r2SCAN run on monoclinic ZrO2 (space group No. 14), Ir atom occupying a Zr lattice site (IrZr), charge -3 (remark: such values missed their lab check, which had only other elements) finished: Zr 3d initial-state CLS (binding-energy scale, perfect-crystal reference) of one atom at a distance of 3.8 Å from the defect centre = -0.59 eV, Zr 3d initial-state CLS (binding-energy scale, perfect-crystal reference) of one atom at a distance of 4.3 Å from the defect centre = -0.85 eV
r2SCAN run on ordered Hf0.5Zr0.5O2 (space group No. 7), Y atom occupying a Zr lattice site paired with interstitial H (Y_Zr–H_i), polar orthorhombic phase, Hf and Zr in alternate (001) planes, charge -2 (remark: such values missed their lab check, which had only other elements) finished: Zr 3d initial-state CLS (binding-energy scale, perfect-crystal reference) of one atom at a distance of 2.6 Å from the defect centre = -0.28 eV